Calculated properties

SiSO₄ in P1; r2SCAN+rVV10; volume: 13.4 Å³ per atom
hexagonal perovskite cesium magnesium chloride (101̄0) surface; r²SCAN; surface energy: 0.13 J/m²